Calculations on Heusler LuPt2In with a learned potential, harmonic, on a structure that the potential relaxed and DFT didn't yield a lowest Γ-point optical phonon frequency from a machine-learned potential (negative if imaginary) of 68 cm⁻¹, a highest Γ-point phonon frequency without LO-TO splitting (machine-learning potential) of 148 cm⁻¹, a lowest vibrational wavenumber among modes that double the unit cell (machine-learned force field, negative when imaginary) of 23 cm⁻¹, a largest imaginary phonon frequency from a machine-learning potential (given as negative, 0 if none) of -21 cm⁻¹ and a phonon ω_max (MLIP) of 164 cm⁻¹.
Calculations on BaAg2Sn2 (I4/mmm, #139) with PET-MAD, harmonic (on a structure that the potential relaxed and DFT didn't) yield a lowest Γ-point optical phonon frequency from a machine-learned potential (negative if imaginary) of 5 cm⁻¹, a highest Γ-point phonon frequency without LO-TO splitting (machine-learning potential) of 155 cm⁻¹, a lowest vibrational wavenumber among modes that double the unit cell (machine-learned force field, negative when imaginary) of 3 cm⁻¹, a largest imaginary phonon frequency from a machine-learning potential (given as negative, 0 if none) of -11 cm⁻¹ and a phonon ω_max (MLIP) of 163 cm⁻¹.
Calculations on NaSn2(AsO4)3 (R-3c, #167) (element: Sn) with a learned potential, harmonic, on a structure that the potential relaxed and DFT didn't yield a lowest Γ-point optical phonon frequency from a machine-learned potential (negative if imaginary) of -70 cm⁻¹, a highest Γ-point phonon frequency without LO-TO splitting (machine-learning potential) of 1054 cm⁻¹, a lowest vibrational wavenumber among modes that double the unit cell (machine-learned force field, negative when imaginary) of -33 cm⁻¹, a largest imaginary phonon frequency from a machine-learning potential (given as negative, 0 if none) of -70 cm⁻¹ and a phonon ω_max (MLIP) of 1084 cm⁻¹.
Calculations on Pt4Zn3Al (I4/mmm, #139) with PET-MAD, harmonic, on a structure that the potential relaxed and DFT didn't yield a lowest Γ-point optical phonon frequency from a machine-learned potential (negative if imaginary) of 34 cm⁻¹, a highest Γ-point phonon frequency without LO-TO splitting (machine-learning potential) of 262 cm⁻¹, a lowest vibrational wavenumber among modes that double the unit cell (machine-learned force field, negative when imaginary) of 47 cm⁻¹, a largest imaginary phonon frequency from a machine-learning potential (given as negative, 0 if none) of 0 cm⁻¹, a phonon ω_max (MLIP) of 303 cm⁻¹ and an average phonon frequency from a machine-learning interatomic potential of 146 cm⁻¹.
With a learned potential, harmonic, on a structure that the potential relaxed and DFT didn't, we obtain for LiBF4 (C222_1, #20) a lowest Γ-point optical phonon frequency from a machine-learned potential (negative if imaginary) of 32 cm⁻¹, a highest Γ-point phonon frequency without LO-TO splitting (machine-learning potential) of 1150 cm⁻¹, a lowest vibrational wavenumber among modes that double the unit cell (machine-learned force field, negative when imaginary) of 26 cm⁻¹, a largest imaginary phonon frequency from a machine-learning potential (given as negative, 0 if none) of 0 cm⁻¹, a phonon ω_max (MLIP) of 1204 cm⁻¹ and an average phonon frequency from a machine-learning interatomic potential of 462 cm⁻¹.
Calculations on Gd2OsIrH4 (Amm2, #38) (element: H) with a learned potential, harmonic, on a structure that the potential relaxed and DFT didn't yield a lowest Γ-point optical phonon frequency from a machine-learned potential (negative if imaginary) of 99 cm⁻¹, a highest Γ-point phonon frequency without LO-TO splitting (machine-learning potential) of 1755 cm⁻¹, a lowest vibrational wavenumber among modes that double the unit cell (machine-learned force field, negative when imaginary) of 50 cm⁻¹, a largest imaginary phonon frequency from a machine-learning potential (given as negative, 0 if none) of 0 cm⁻¹, a phonon ω_max (MLIP) of 1766 cm⁻¹ and an average phonon frequency from a machine-learning interatomic potential of 642 cm⁻¹.
With a learned potential, harmonic, on a structure that the potential relaxed and DFT didn't, we obtain for CsRb2PtF7 (P4/mbm) (element: Rb) a lowest Γ-point optical phonon frequency from a machine-learned potential (negative if imaginary) of 44 cm⁻¹, a highest Γ-point phonon frequency without LO-TO splitting (machine-learning potential) of 621 cm⁻¹, a lowest vibrational wavenumber among modes that double the unit cell (machine-learned force field, negative when imaginary) of -15 cm⁻¹, a largest imaginary phonon frequency from a machine-learning potential (given as negative, 0 if none) of -15 cm⁻¹ and a phonon ω_max (MLIP) of 629 cm⁻¹.
Calculations on Ba3Hf3GeS10 (P-1, #2) with a learned potential, harmonic, on a structure that the potential relaxed and DFT didn't yield a lowest Γ-point optical phonon frequency from a machine-learned potential (negative if imaginary) of 26 cm⁻¹, a highest Γ-point phonon frequency without LO-TO splitting (machine-learning potential) of 448 cm⁻¹, a lowest vibrational wavenumber among modes that double the unit cell (machine-learned force field, negative when imaginary) of 16 cm⁻¹, a largest imaginary phonon frequency from a machine-learning potential (given as negative, 0 if none) of 0 cm⁻¹, a phonon ω_max (MLIP) of 448 cm⁻¹ and an average phonon frequency from a machine-learning interatomic potential of 172 cm⁻¹.
Calculations on Hg5O (R-3m, #166) with a learned potential, harmonic, on a structure that the potential relaxed and DFT didn't yield a lowest Γ-point optical phonon frequency from a machine-learned potential (negative if imaginary) of -10 cm⁻¹, a highest Γ-point phonon frequency without LO-TO splitting (machine-learning potential) of 270 cm⁻¹, a lowest vibrational wavenumber among modes that double the unit cell (machine-learned force field, negative when imaginary) of -6 cm⁻¹, a largest imaginary phonon frequency from a machine-learning potential (given as negative, 0 if none) of -10 cm⁻¹ and a phonon ω_max (MLIP) of 296 cm⁻¹.
Calculations on Na3PO4 (P2_12_12, #18) with a learned potential, harmonic, on a structure that the potential relaxed and DFT didn't yield a lowest Γ-point optical phonon frequency from a machine-learned potential (negative if imaginary) of 51 cm⁻¹, a highest Γ-point phonon frequency without LO-TO splitting (machine-learning potential) of 1103 cm⁻¹, a lowest vibrational wavenumber among modes that double the unit cell (machine-learned force field, negative when imaginary) of -71 cm⁻¹, a largest imaginary phonon frequency from a machine-learning potential (given as negative, 0 if none) of -71 cm⁻¹ and a phonon ω_max (MLIP) of 1127 cm⁻¹.
Calculations on Mg2TaN3 (C2/m) with PET-MAD, harmonic (on a structure that the potential relaxed and DFT didn't) yield a lowest Γ-point optical phonon frequency from a machine-learned potential (negative if imaginary) of 38 cm⁻¹, a highest Γ-point phonon frequency without LO-TO splitting (machine-learning potential) of 753 cm⁻¹, a lowest vibrational wavenumber among modes that double the unit cell (machine-learned force field, negative when imaginary) of -27 cm⁻¹, a largest imaginary phonon frequency from a machine-learning potential (given as negative, 0 if none) of -27 cm⁻¹ and a phonon ω_max (MLIP) of 790 cm⁻¹.
With a learned potential, harmonic, on a structure that the potential relaxed and DFT didn't, we obtain for PdZr3S6 (P31m, #157) a lowest Γ-point optical phonon frequency from a machine-learned potential (negative if imaginary) of 93 cm⁻¹, a highest Γ-point phonon frequency without LO-TO splitting (machine-learning potential) of 414 cm⁻¹, a lowest vibrational wavenumber among modes that double the unit cell (machine-learned force field, negative when imaginary) of 29 cm⁻¹, a largest imaginary phonon frequency from a machine-learning potential (given as negative, 0 if none) of 0 cm⁻¹, a phonon ω_max (MLIP) of 433 cm⁻¹ and an average phonon frequency from a machine-learning interatomic potential of 221 cm⁻¹.
Calculations on MoGeSi (P4/nmm, #129) (element: Ge) with a learned potential, harmonic, on a structure that the potential relaxed and DFT didn't yield a lowest Γ-point optical phonon frequency from a machine-learned potential (negative if imaginary) of 140 cm⁻¹, a highest Γ-point phonon frequency without LO-TO splitting (machine-learning potential) of 490 cm⁻¹, a lowest vibrational wavenumber among modes that double the unit cell (machine-learned force field, negative when imaginary) of 88 cm⁻¹, a largest imaginary phonon frequency from a machine-learning potential (given as negative, 0 if none) of 0 cm⁻¹, a phonon ω_max (MLIP) of 548 cm⁻¹ and an average phonon frequency from a machine-learning interatomic potential of 261 cm⁻¹.
Calculations on Ir2ZrIn (Fm-3m, #225) with a learned potential, harmonic, on a structure that the potential relaxed and DFT didn't yield a lowest Γ-point optical phonon frequency from a machine-learned potential (negative if imaginary) of 95 cm⁻¹, a highest Γ-point phonon frequency without LO-TO splitting (machine-learning potential) of 199 cm⁻¹, a lowest vibrational wavenumber among modes that double the unit cell (machine-learned force field, negative when imaginary) of 56 cm⁻¹, a largest imaginary phonon frequency from a machine-learning potential (given as negative, 0 if none) of -41 cm⁻¹ and a phonon ω_max (MLIP) of 223 cm⁻¹.
With a learned potential, harmonic, on a structure that the potential relaxed and DFT didn't, we obtain for LaBiF6 (Pm, #6) a lowest Γ-point optical phonon frequency from a machine-learned potential (negative if imaginary) of 50 cm⁻¹, a highest Γ-point phonon frequency without LO-TO splitting (machine-learning potential) of 464 cm⁻¹, a lowest vibrational wavenumber among modes that double the unit cell (machine-learned force field, negative when imaginary) of -35 cm⁻¹, a largest imaginary phonon frequency from a machine-learning potential (given as negative, 0 if none) of -35 cm⁻¹ and a phonon ω_max (MLIP) of 500 cm⁻¹.
With PET-OMAD, harmonic (on a structure that the potential relaxed and DFT didn't), we obtain for LiBi3 (P4/mmm, #123) a lowest Γ-point optical phonon frequency from a machine-learned potential (negative if imaginary) of 15 cm⁻¹, a highest Γ-point phonon frequency without LO-TO splitting (machine-learning potential) of 276 cm⁻¹, a lowest vibrational wavenumber among modes that double the unit cell (machine-learned force field, negative when imaginary) of -45 cm⁻¹, a largest imaginary phonon frequency from a machine-learning potential (given as negative, 0 if none) of -45 cm⁻¹ and a phonon ω_max (MLIP) of 276 cm⁻¹.